[optB88-vdW] L12 ZrAl3 (Pm-3m), Hf substituting for Zr, 1 in 8: density of states within about 0.4 eV of the Fermi level = 0.424 states/eV per atom
[r²SCAN] Pt₃In₂ (P6₃/mmc), Ca_{Pt} center, 1 of 24 replaced: density of states within about 0.4 eV of the Fermi level = 0.255 states/eV per atom
[LDA] alpha-iron disilicide: density of states within about 0.4 eV of the Fermi level = 0.422 states/eV per atom
[r²SCAN] AgCu2TiS4 (I-42m), Sb substituting for S, 1 in 16: density of states within about 0.4 eV of the Fermi level = 0.561 states/eV per atom
[HSE06] Ta2Nb3Ru5 (P2/m): density of states within about 0.4 eV of the Fermi level = 0.422 states/eV per atom
[PBEsol] Ca2PtPd3Al4 (P-4m2): density of states within about 0.4 eV of the Fermi level = 0.490 states/eV per atom
[WC] Y₄BiTe₃ (Cmmm): density of states within about 0.4 eV of the Fermi level = 0.508 states/eV per atom
[optPBE-vdW] Ti₂Rh (I4/mmm): density of states within about 0.4 eV of the Fermi level = 0.675 states/eV per atom
[rev-vdW-DF2] Hf₂ZrIrAu₂Al₃ (Amm2), V_{Zr} (q = 0) center, 36 atoms per supercell: density of states within about 0.4 eV of the Fermi level = 0.599 states/eV per atom
[HSEsol] Pt8Te (I4/mmm), neutral Pt vacancy (next to 10 Pt and 2 Te), 27-atom cell: density of states within about 0.4 eV of the Fermi level = 0.665 states/eV per atom
[r²SCAN] Zr₁₀IrSb₅ (C2), V_{Sb} (q = 0) center (next to 2 Ir and 8 Zr), 32 atoms per supercell: density of states within about 0.4 eV of the Fermi level = 0.809 states/eV per atom
[rev-vdW-DF2] CaCuO2 (P4/mmm): density of states within about 0.4 eV of the Fermi level = 0.187 states/eV per atom
[r²SCAN] NbW₂Mo (Immm): density of states within about 0.4 eV of the Fermi level = 0.433 states/eV per atom, shear modulus (Hill average) = 121.6 GPa, Young's modulus (Hill average) = 317.3 GPa, Poisson's ratio (Hill average) = 0.305, longitudinal speed of sound in a polycrystal = 5.522 km/s, transverse speed of sound in a polycrystal = 2.926 km/s
[optB88-vdW] ordered TiW₀.₅Mo₀.₅Se₄ (Imm2), Sb_{Se} center (site 3 of 4), 1 of 16 replaced: density of states within about 0.4 eV of the Fermi level = 0.360 states/eV per atom
[HSEsol] Au₄In₃Sn₃Sb₂ (Cm), V_{Au} (q = 0) center (next to 5 In and 3 Sb), 36 atoms per supercell: density of states within about 0.4 eV of the Fermi level = 0.352 states/eV per atom
[HSE06] ScHf₃Ir₁₂ (P4/mmm): density of states within about 0.4 eV of the Fermi level = 0.599 states/eV per atom